Simulation summary

At the PET-OMAD-S (machine-learned potential) level, hexagonal sodium zirconium tungsten sulfide Na2ZrWS4 in P-6m2 shows a lowest optical phonon at the zone centre (negative if imaginary) of 41.27 cm⁻¹.

At the PBEsol level, orthorhombic Al4PAs2Sb in Pmm2 ((001)-plane biaxial strain: +1%) shows a lattice constant a of 4.105 Å, a lattice constant b of 8.231 Å, a lattice constant c of 5.663 Å, a density of 3.562 g/cm³, a mean distance to the nearest neighbour of 2.452 Å and a shortest distance from P to its first shell of neighbours of 2.376 Å.

According to PBE, InGaO3 in R32 (+2.4% biaxial strain in the (0001) plane) has a strain normal to the (0001) plane of -1.995 %.

At the PET-OMAD-S (machine-learned potential) level, monoclinic Sn2Si4C5Ge in Cm shows a shear modulus (Hill average) of 98.78 GPa, a Young's modulus (Hill average) of 243.2 GPa, a Poisson's ratio (Hill average) of 0.231, a Vickers hardness (empirical estimate) of 14.91 GPa, a longitudinal speed of sound in a polycrystal of 7.573 km/s and a transverse speed of sound in a polycrystal of 4.479 km/s.